Computed values

Interstitial Fe in monoclinic HfO2 (P21/c) (charge +2, 2 unpaired electrons) was studied in r²SCAN, where its distance between Fe and its 2 nearest O neighbours equals 1.87 Å, its radial force constant kr between Fe and each of its 2 nearest O neighbours equals 11.7 eV/Å², its iron–oxygen separation for the 3rd to 4th closest neighbouring oxygen atoms equals 1.90 Å, its k_stretch(Fe–O) for the 3rd–4th nearest O equals 10.4 eV/Å², its distance between Fe and its 2 nearest Hf neighbours equals 2.51 Å and its radial force constant kr between Fe and each of its 2 nearest Hf neighbours equals 7.3 eV/Å².